{"compound": "AlN(10-10), with one OH on each top Al and one H on each top N, after adsorbing 1.1 HF per nm²", "system": "0.93 nm² cell", "method": "r2SCAN+rVV10", "remark": "a rebuilt layer, which a real surface needn't reach; the starting surface has a lower form", "Q_Bader (mean, before modification) of surface Al that ends up bonded to 1 added F [e]": 2.52, "mean net atomic charge (Bader) after modification, surface Al with 1 added F neighbors [e]": 2.53, "⟨d(Al–N)⟩ of the intact back bonds before modification for surface Al bonded to 1 of the added F atoms [Å]": 1.893, "mean d(Al–N) of intact back bonds, post-modification, surface Al with 1 added F [Å]": 1.884}
{"compound": "hydroxylated m-HfO2(-111) (2.3 terminal and 2.3 bridging OH nm⁻²) after exchange of 3.1 OH nm⁻² for Br", "system": "1.31 nm² supercell", "method": "r2SCAN+rVV10", "Q_Bader (mean, before modification) of surface Hf that ends up bonded to 1 added Br [e]": 2.72, "mean net atomic charge (Bader) after modification, surface Hf with 1 added Br neighbors [e]": 2.69, "⟨d(Hf–O)⟩ of the intact back bonds before modification for surface Hf bonded to 1 of the added Br atoms [Å]": 2.151, "mean d(Hf–O) of intact back bonds, post-modification, surface Hf with 1 added Br [Å]": 2.137}
{"compound": "HF-treated amorphous InGaZnO4 (bare before treatment, 0.9 HF/nm² adsorbed)", "system": "1.16 nm² supercell", "method": "r2SCAN+rVV10", "remark": "one patch of a glass that a learned potential made", "Q_Bader (mean, before modification) of surface In that ends up bonded to 1 added F [e]": 1.92, "mean net atomic charge (Bader) after modification, surface In with 1 added F neighbors [e]": 2.00, "⟨d(In–O)⟩ of the intact back bonds before modification for surface In bonded to 1 of the added F atoms [Å]": 2.092, "mean d(In–O) of intact back bonds, post-modification, surface In with 1 added F [Å]": 2.139}
{"compound": "RuAl(110) + 12.0 I/nm² (adsorbed on the bare surface)", "system": "1.00 nm² supercell", "method": "r2SCAN+rVV10", "remark": "a rebuilt layer, which a real surface needn't reach; r2SCAN+rVV10's magnetism here may be an artefact", "average Bader atomic charge before the modification, for lifted surface Al bonded to 4 of the added I [e]": 1.72, "mean q_Bader(Al) after modification, lifted surface Al bonded to 4 added I atoms [e]": 2.19}
{"compound": "wurtzite-phase ZnO(0001), hydroxylated at 5.6 bridging OH per nm², with a subsequently adsorbed load of 3.7 HF per nm²", "system": "1.08 nm² supercell", "method": "r2SCAN+rVV10", "remark": "a rebuilt layer, which a real surface needn't reach; the polar slab has an unscreened field", "Q_Bader (mean, before modification) of surface O that ends up bonded to 1 added H [e]": -1.25, "mean net atomic charge (Bader) after modification, surface O with 1 added H neighbors [e]": -1.26, "⟨d(O–Zn)⟩ of the intact back bonds before modification for surface O bonded to 1 of the added H atoms [Å]": 2.144, "mean d(O–Zn) of intact back bonds, post-modification, surface O with 1 added H [Å]": 2.024}
{"compound": "HCl-treated Al2O3(0001) (alpha phase, bare before treatment, 0.7 molecules adsorbed per nm²)", "system": "1.37 nm² supercell", "method": "r2SCAN+rVV10", "Q_Bader (mean, before modification) of surface O that ends up bonded to 1 added H [e]": -1.71, "mean net atomic charge (Bader) after modification, surface O with 1 added H neighbors [e]": -1.52, "⟨d(O–Al)⟩ of the intact back bonds before modification for surface O bonded to 1 of the added H atoms [Å]": 1.791, "mean d(O–Al) of intact back bonds, post-modification, surface O with 1 added H [Å]": 1.953}
{"compound": "Si0.5Ge0.5(100), with OH on each dimer's Si and H on its Ge, on alternate sides of the row, after replacing 1.6 OH per nm² by F", "system": "1.23 nm² supercell", "method": "r2SCAN+rVV10", "remark": "one random arrangement of the alloy", "Q_Bader (mean, before modification) of surface Si that ends up bonded to 1 added F [e]": 1.12, "mean net atomic charge (Bader) after modification, surface Si with 1 added F neighbors [e]": 1.07, "⟨d⟩ before modification (intact back bonds to Ge and Si, surface Si receiving 1 added F) [Å]": 2.405, "average intact back-bond distance to Ge and Si on the modified surface, for surface Si coordinated by 1 added F [Å]": 2.400}
{"compound": "initially bare NiAl(110), after adsorbing 1.1 S per nm²", "system": "0.92 nm² cell", "method": "r2SCAN+rVV10", "Q_Bader (mean, before modification) of surface Ni that ends up bonded to 1 added S [e]": -1.81, "mean net atomic charge (Bader) after modification, surface Ni with 1 added S neighbors [e]": -1.40, "⟨d(Ni–Al)⟩ of the intact back bonds before modification for surface Ni bonded to 1 of the added S atoms [Å]": 2.448, "mean d(Ni–Al) of intact back bonds, post-modification, surface Ni with 1 added S [Å]": 2.483}
{"compound": "H-terminated Si(111) (one H per top Si atom) with 2.6 H per nm² replaced by Br", "system": "1.15 nm² supercell", "method": "r2SCAN+rVV10", "Q_Bader (mean, before modification) of surface Si that ends up bonded to 1 added Br [e]": 0.67, "mean net atomic charge (Bader) after modification, surface Si with 1 added Br neighbors [e]": 0.47, "initial mean bond distance to back-bonded Si neighbours, intact bonds, for surface Si that takes up 1 added Br [Å]": 2.346, "mean interatomic distance along intact Si–Si back bonds in the modified surface, for surface Si binding 1 added Br [Å]": 2.345}
{"compound": "MgO(111) (hydroxylated, initial bridging OH: 13.1 nm⁻², OH replaced by Cl: 13.1 nm⁻²)", "system": "0.92 nm² supercell", "method": "r2SCAN+rVV10", "remark": "a rebuilt layer, which a real surface needn't reach", "Q_Bader (mean, before modification) of surface Mg that ends up bonded to 1 added Cl [e]": 1.75, "mean net atomic charge (Bader) after modification, surface Mg with 1 added Cl neighbors [e]": 1.74, "⟨d(Mg–O)⟩ of the intact back bonds before modification for surface Mg bonded to 1 of the added Cl atoms [Å]": 2.091, "mean d(Mg–O) of intact back bonds, post-modification, surface Mg with 1 added Cl [Å]": 2.061}
{"compound": "N adsorbed on clean Ge(100)-p(2×2) with tilted dimers, 3.1 atoms/nm²", "system": "1.28 nm² supercell", "method": "r2SCAN+rVV10", "remark": "a rebuilt layer, which a real surface needn't reach", "average Bader atomic charge before the modification, for lifted surface Ge bonded to 2 of the added N [e]": 0.03, "mean q_Bader(Ge) after modification, lifted surface Ge bonded to 2 added N atoms [e]": 1.04}
{"compound": "initially bare Al(110), after adsorbing 26.7 F per nm²", "system": "0.90 nm² cell", "method": "r2SCAN+rVV10", "remark": "a rebuilt layer, which a real surface needn't reach", "Q_Bader (mean, before modification) of surface Al that ends up bonded to 1 added F [e]": 0.07, "initial mean bond distance to back-bonded Al neighbours, intact bonds, for surface Al that takes up 1 added F [Å]": 2.837, "mean interatomic distance along intact Al–Al back bonds in the modified surface, for surface Al binding 1 added F [Å]": 2.780}